1. cubic PdInSn (No. 216): DFT (r2SCAN) states at Fermi level with spin-orbit coupling 0.33 per eV per atom
2. orthorhombic ordered CaSn0.5Ge0.5 (No. 38): DFT (r2SCAN) states at Fermi level with spin-orbit coupling 0.38 per eV per atom
3. tetragonal Hf2MoCo (No. 123): DFT (r2SCAN) states at Fermi level with spin-orbit coupling 0.76 per eV per atom
4. orthorhombic Ba2Au5Ga5 (No. 38): DFT (r2SCAN) states at Fermi level with spin-orbit coupling 0.27 per eV per atom
5. tetragonal Hf3Se (No. 82): DFT (r2SCAN) states at Fermi level with spin-orbit coupling 0.62 per eV per atom
6. trigonal Ca3LaIr8 (No. 156): DFT (r2SCAN) states at Fermi level with spin-orbit coupling 0.73 per eV per atom, cohesive energy with spin-orbit coupling 5.70 eV/atom
7. tetragonal Ba2In2Sn5 (No. 123): DFT (r2SCAN) states at Fermi level with spin-orbit coupling 0.52 per eV per atom
8. triclinic CsRb2OsBr8 (No. 2): r²SCAN+rVV10 states at Fermi level with spin-orbit coupling 0.50 per eV per atom